{"formula": "Si-doped MgZnO2 (Pmc2₁), 6.25% Si_Mg, 1.3×10²¹ cm⁻³", "case": "long-range-ordered alloy, regularly spaced neutral dopants, constrained to the pristine r2SCAN cell, no SO coupling", "xc": "HSE06 on r2SCAN geometries", "remark": "this method missed its lab check", "band-filling shift of the absorption edge for as many electrons in the rigid bands of the dopant-free host [eV]": 1.617, "optical effective mass m*_opt from rigidly filling the undoped host's conduction band with as many electrons [m_e]": 0.575, "rigid-band unscreened plasma energy of the pristine host at equal electron density [eV]": 2.52}
{"formula": "amorphous In-Ga-Zn oxide (In:Ga:Zn = 1:3:6)", "case": "O atom (bonded to 2 In and 2 Zn; 3.38 Å from the defect) at an O vacancy (charge +2; the missing O was bonded to 1 Ga and 3 Zn; nearest metals Zn at 2.0 Å, Zn at 2.0 Å, Ga at 2.2 Å, Zn at 2.8 Å and Ga at 3.0 Å)", "xc": "LAK on r2SCAN geometries", "remark": "such values missed their lab check; a learned potential made the glass; includes a lasting rearrangement of the glass", "C_Q (e²qQ/h) of ¹⁷O [MHz]": 1.23}
{"formula": "substitutional N on an O site near the amorphous Al2O3/amorphous In3GaZn2O8 interface", "case": "0.2 Å deep in the a-Al2O3 layer measured from interface 1, bonded to 3 Al", "xc": "TASK", "remark": "one site in one model; a metastable level in HSE06; the same calculation in HSE06 missed its lab check", "ε(+1/0) − E_VBM, a-In3GaZn2O8 [eV]": 0.66, "ε(0/-1) − E_VBM, a-In3GaZn2O8 [eV]": 0.40}
{"formula": "SrTiO3 (amorphous)", "case": "reaction Ti-O + HF → Ti-F + H-O of one molecule with one Ti-O bond, attack on Ti in one TiO4 unit, breaking a representative 1.78 Å bond to O with 1 Ti and 3 Sr neighbors at 99°, 108° and 133° to that bond", "xc": "PBE0-D3(BJ) on r2SCAN+rVV10 geometries", "remark": "a learned potential made the glass; the molecule splits at another bond first; the attacked bond doesn't fully break", "computed supercell band gap at Γ in the product state [eV]": 5.36}
{"formula": "a-InGaZnO (In:Ga:Zn = 2:1:3)", "case": "nearest metal to an H on metal at an O vacancy holding two H (charge +2)", "xc": "HSE06 on r2SCAN geometries", "remark": "such values missed their lab check, which had only other elements; a learned potential made the glass; some sites include a lasting rearrangement of the glass", "unsigned ¹¹⁵In QCC (C_Q), avg. of 4 In sites [MHz]": 313, "minimum magnitude of the ¹¹⁵In quadrupolar coupling constant C_Q over 4 In sites [MHz]": 208, "largest absolute ¹¹⁵In quadrupole coupling constant C_Q among 4 sites where the atom is In [MHz]": 469, "1σ dispersion in the magnitude of C_Q (e²qQ/h) for ¹¹⁵In over 4 indium sites [MHz]": 111}
{"formula": "gas-phase dissociation YCl2(NEt2) → YCl2 + NEt2", "xc": "CCSD(T)//ωB97X-D3(BJ)", "remark": "not checked against measurements", "ΔE_diss(0 K) [eV]": 3.92}
{"formula": "amorphous oxide of In and Ga in the atomic ratio 1:1", "case": "In atom (bonded to 5 O at 2.07 to 2.25 Å) (the higher in coupling of 2 such), defect-free quenched configuration #8", "xc": "r2SCAN with semicore states", "remark": "such values missed their lab check, which had only other elements; a learned potential made the glass", "¹¹⁵In quadrupolar coupling constant C_Q [MHz]": 333}
{"formula": "reaction Ni(CH2CHCH2)2* → Ni(CH2CHCH2)(CH2CHCH)* + H* on Si-terminated NiSi2(111) precovered with 5.2 CH3 per nm²", "case": "cell cross-section 1.15 nm^2", "xc": "RPBE//rev-vdW-DF2", "apparent activation energy relative to the gas-phase reactant [eV]": 1.98, "transition-state energy relative to that on the clean surface, both referenced to the gas phase [eV]": 2.09}
{"formula": "luzonite AlGa3As4", "case": "K substituting for Ga (KGa), ordered phase of the alloy", "xc": "DFT-HSE06", "remark": "a charge may not be stable", "spectral width of the emission at T = 300 K (e⁻ capture, initial q = -1) [eV]": 0.32}
{"formula": "dried amorphous SiO2 substrate with exposed, strained silicon sites and 1.4 × 10¹⁴ free OH groups per cm²", "case": "N atom (bonded to 2 C and Zr, and to Si of the surface) of intact adsorbed Zr(NEtMe)4, areal coverage of 0.69 per square nanometer", "xc": "PBEsol ΔSCF on r2SCAN+rVV10 geometries", "remark": "not checked against measurements; one small patch, and a learned potential made the glass; the surface is metastable, as it has a lower form; at best metastable, as a reacted form is lower", "ΔBE(N 1s) vs. N bonded to 2 C and Zr in Zr(NEtMe)4(g) [eV]": 1.75}
{"formula": "reaction Co(tmeda)(C2H4)* → Co(C2H4)* + tmeda* on Co(0001)", "case": "tmeda: tetramethylethylenediamine", "xc": "r2SCAN+rVV10//rev-vdW-DF2", "remark": "the same calculation in rev-vdW-DF2 missed its lab check; its magnetic state may differ from rev-vdW-DF2's; the barrier may be too low, as DFT didn't follow the whole path", "activation energy (Ea) relative to the adsorbed reactant state [eV]": 1.20}
{"formula": "a shorted capacitor of polar (Pca21) Hf0.5Zr0.5O2 (001) between Mo(110) electrodes", "case": "8 cation planes thick, ordered alloy, bcc Mo strained to fit the film, abrupt single-domain model, polarization counted from cubic fluorite, with Zn in place of all the outermost cations and 1 O removed for each outermost cation at its top interface, polarized away from the top interface", "xc": "RPBE on r2SCAN+rVV10 geometries", "remark": "the same calculation in HSE06 missed its lab check", "electron barrier height for polarization directed away from the interface [eV]": 2.18, "electron Schottky barrier height with polarization pointing toward the interface [eV]": 1.20, "p-type Schottky barrier with polarisation pointing away from the interface [eV]": 2.00, "hole injection barrier at the electrode to which the polarization points [eV]": 2.98}
{"formula": "an O vacancy near the interface of SiO2 on Si(001) (model 3)", "case": "0.4 Å into the amorphous SiO2 from interface 1", "xc": "DFT-r2SCAN", "remark": "one site in one model; shallow levels aren't counted", "stable charge q for EV ≤ EF ≤ EC of Si [e]": 0.00}
{"formula": "amorphous oxide of Ga and Zn in the atomic ratio 2:1", "case": "O atom (bonded to 2 Ga and 1 Zn; 3.19 Å from the defect) at interstitial H (charge +1; as a hydroxyl; nearest metals Ga at 2.4 Å, Zn at 2.5 Å, Ga at 2.5 Å, Ga at 2.6 Å and Zn at 3.3 Å)", "xc": "HSE06 on r2SCAN geometries", "remark": "such values missed their lab check; a learned potential made the glass", "C_Q (e²qQ/h) of ¹⁷O [MHz]": 5.45}
{"formula": "an Al vacancy near the interface of pseudomorphic Al0.25Ga0.75N on GaN(0001)", "case": "3.5 Å into the Al0.25Ga0.75N from interface 2, the N face, (000-1), of GaN against Al0.25Ga0.75N, at a site bonded to 4 N", "xc": "DFT-HSE06", "remark": "one site in one model; the defect moves or rebonds away from this site; this method missed its lab check", "one third of the trace of the 14N hyperfine tensor A, atom with the most spin, charge state +4 [MHz]": 33.7}
{"formula": "amorphous oxide of In and Zn in the atomic ratio 1:1", "case": "In atom (bonded to 5 O at 2.04 to 2.33 Å), defect-free quenched configuration #7", "xc": "r2SCAN with semicore states", "remark": "such values missed their lab check, which had only other elements; a learned potential made the glass", "¹¹⁵In quadrupolar coupling constant C_Q [MHz]": 234}
{"formula": "(2×1)-O on W(110), 0.5 ML, threefold hollow adsorption", "case": "band of the antisymmetric W-O stretch of O bonded to three W (the higher in wavenumber of 2 such; 8 modes per cell), supercell cross-section 1.1 nm²", "xc": "rev-vdW-DF2", "remark": "not checked against measurements", "infrared intensity I⊥ (per cell, field perpendicular to the surface plane) [km/mol]": 0.8}
{"formula": "SiO2 on Si0.75Ge0.25(110) pseudomorphic to Si", "case": "Si dangling bond (backed by three O) with added Cl (charge 0; 4.6 Å into the amorphous SiO2 from the interface; nearest its centre are Cl at 1.0 Å, Si at 1.0 Å and O at 2.1 Å) in a stack", "xc": "PBEsol on HSE06 geometries", "remark": "atoms' shifts narrowly missed their lab check; one small model of the interface", "initial-state O 1s binding energy shift due to the defect, for a single atom 3.9 Å from the defect centre [eV]": -0.02, "initial-state Si 2p binding energy shift due to the defect, for a single atom 4.0 Å from the defect centre [eV]": 0.01, "initial-state O 1s binding energy shift due to the defect, for a single atom 4.1 Å from the defect centre [eV]": -0.02, "initial-state O 1s binding energy shift due to the defect, for a single atom 4.2 Å from the defect centre [eV]": 0.02, "initial-state O 1s binding energy shift due to the defect, for a single atom 4.4 Å from the defect centre [eV]": 0.03, "initial-state Si 2p binding energy shift due to the defect, for a single atom 4.7 Å from the defect centre [eV]": -0.07}
{"formula": "bare monoclinic-phase HfO2 (-111) substrate", "case": "surface O atom (bonded to 3 Hf, and to Sn of the adsorbate; 0.5 Å below the adsorbate-free surface's top heavy atom) beside the adsorbed product of the step Sn(NMe2)4 → Sn(NMe2)3* + NMe2*, areal coverage of 0.76 per square nanometer", "xc": "r2SCAN+rVV10", "remark": "the product may have lower forms", "shortest O–Hf bond [Å]": 2.22, "longest O–Hf bond length [Å]": 2.31, "surface–adsorbate O–Sn bond length [Å]": 2.40}
{"formula": "a shorted capacitor of wurtzite ZnO (0001) between Ti-ended TiC(111) electrodes", "case": "8 cation planes thick, rock-salt TiC strained to fit the film, single domain", "xc": "r2SCAN+rVV10", "remark": "not checked against measurements; the electrode is strained by up to 5.7%; an interface reacted; sensitive to the k-mesh; a band edge is near the Fermi level in r2SCAN+rVV10, so carriers may spill into the film", "E⊥ in the film (normal to the film plane, negative if opposing P) [MV/cm]": 9.2}
{"formula": "ZrN", "sg": "Fm-3m", "case": "He migration by the interstitial mechanism", "xc": "DFT-r2SCAN", "remark": "not checked against measurements", "activation barrier for 3D migration neglecting zero-point vibrational energy [eV]": 1.05, "Em (3D diffusion, with ZPE) [eV]": 1.03}
{"formula": "the aqueous cleavage of the Ge-Ge bond of Ge(GeH3)3-GeH3 (a cluster model of germanium) by OH⁻ with N(CH3)4⁺", "case": "3 further explicit waters, etchant at 1 mol/L, its parts already together, direct path with no adduct", "xc": "ωB97M-V/C-PCM//B3LYP-D4", "remark": "this method missed its lab check", "ΔG(separated reactants → reactant complex) at 25 °C [kJ mol⁻¹]": 39.9, "ΔG of the intermediate vs. separated reactants (bond broken, new group bound to the center, 25 °C) [kJ mol⁻¹]": 85.5, "Gibbs free energy of the second transition state (H transfer) relative to the separated reactants at 25 °C [kJ mol⁻¹]": 106.9, "G_rel of the product complex (25 °C, reference: infinitely separated reactants) [kJ mol⁻¹]": 44.9}
{"formula": "low-density non-crystalline InGaZnO4 (mass density 5.53 g/cm³)", "case": "In atom (bonded to 5 O; 3.28 Å from the defect) at an O vacancy holding two H (charge 0; as two H on metals; the missing O was bonded to 3 In and 1 Ga; nearest metals Ga at 1.9 Å, In at 2.3 Å, In at 2.4 Å, In at 2.8 Å and Zn at 3.3 Å)", "xc": "HSE06 on r2SCAN geometries", "remark": "such values missed their lab check, which had only other elements; a learned potential made the glass; includes a lasting rearrangement of the glass", "¹¹⁵In quadrupolar coupling constant C_Q [MHz]": 178}
{"formula": "V2AlC (vanadium aluminium carbide)", "sg": "P6_3/mmc, hexagonal", "case": "Sb substituting for Al (Sb_Al)", "xc": "optB86b-vdW on r2SCAN geometries", "remark": "not checked against measurements", "Sb impurity formation energy, referenced to bulk Sb and bulk Al [eV]": 0.67}
{"formula": "gaseous InHF", "case": "name: fluorohydridoindium", "xc": "binary-encounter-Bethe (BEB) theory on Hartree-Fock orbitals with an ωB97M-V threshold", "remark": "this method missed its lab check", "maximum total electron-impact ionization cross section [Å²]": 5.29}
{"formula": "β-trisilicon tetranitride", "case": "C–Ge complex (CSi–GeSi), net magnetization 1 μB (q = -1), 0 μB (q = -2)", "xc": "DFT-r2SCAN", "remark": "this method missed its lab check", "(-1/-2) thermodynamic transition level above the valence band edge [eV]": 3.60, "(-1/-2) thermodynamic transition level below the conduction band edge [eV]": 1.39}
{"formula": "the third transition state in the aqueous cleavage of the Ge-Ge bond of Ge(GeH3)(OH)2-GeH3 (a cluster model of germanium) by HF2⁻", "case": "3 further explicit waters, etchant at 1 mol/L, associative path; at this point: H transfer", "xc": "ωB97M-V/SMD//B3LYP-D4", "IAO charge on the central Ge atom [e]": 1.39, "IAO partial charge of the leaving germanium atom [e]": -0.19}
{"formula": "a-In2O3", "case": "In atom (bonded to 5 O; 3.14 Å from the defect) at interstitial H (charge -1; as a hydroxyl; nearest metals In at 2.5 Å, In at 2.6 Å, In at 2.8 Å, In at 2.8 Å and In at 3.0 Å)", "xc": "DFT-r2SCAN", "remark": "not checked against measurements; a learned potential made the glass; it may ionize in a larger cell; metals trap two of the electrons, and in HSE06 such forms are almost never as stable as charge +1; includes a lasting rearrangement of the glass; without the cell's charged background, about 0.2 eV higher per unit of positive charge; with the core hole its sign may differ", "initial-state chemical shift of the In 1s binding energy from its mean in the defect-free film [eV]": 0.07, "initial-state ΔBE(In 1s) vs. the same atom without the defect [eV]": 0.26}
{"formula": "wurtzite aluminium nitride", "case": "B–Sc complex (BAl–ScAl), charge +1, spin 1/2, about Cs symmetry, nucleus: Al with 4 N at 1.86 to 1.89 Å, 1.89 Å from the atom with the most spin, mean of 2 alike", "xc": "PBEsol on HSE06 geometries", "remark": "the isotropic part lacks core polarization", "a_iso(²⁷Al) [MHz]": -22.7, "²⁷Al dipolar hyperfine coupling b (A∥ = a_iso + 2b) [MHz]": 0.98}
{"formula": "Mo (molybdenum)", "sg": "Im-3m, cubic", "case": "interstitial H paired with Mn substituting for Mo, separated by 1.75 Å, 2 host atoms adjacent to both, 3 Mo around H, 108-site supercell", "xc": "DFT-r2SCAN", "change in relaxation volume upon pair formation [Å³]": -0.4, "max. displacement of a matrix atom [Å]": 0.05, "Bader charge on Mn [e]": 0.30, "nearest Mn–Mo separation [Å]": 2.66, "displacement of Mn from the ideal lattice site [Å]": 0.14, "Bader charge on H [e]": -0.52}
{"formula": "aluminum substituted on an Mo site at the coincidence interface of tetragonal MoSi2(110) with O-terminated low (α) quartz SiO2(0001)", "case": "substituting on the most open Mo site, one solute atom per 1.59 nm², matched at 9:7 surface cells, rotated by 19°, SiO2 strained by 4.4% and 4%", "xc": "DFT-r2SCAN", "remark": "not checked against measurements; an idealized interface, with no sites tried inside the SiO2; the partner has distorted", "energy change on moving the solute from a substitutional site in bulk MoSi2 to the segregation site [eV]": -2.91}
{"formula": "reaction Ir(cod)(Cp)* → Ir(cod)* + (Cp)* on Ir(211) precovered with 7.7 NH per nm²", "case": "1.82 nm² cell, cod: 1,5-cyclooctadiene", "xc": "harmonic transition-state theory on r2SCAN+rVV10//rev-vdW-DF2", "remark": "the same calculation in rev-vdW-DF2 missed its lab check on clean surfaces' barriers; a lower path may have been missed; DFT didn't follow the whole path; may be too fast, as any rise to the separated fragments isn't counted", "log10(sr) at 300 °C, with sr the reactive sticking coefficient without blocking by the layer": -10.5}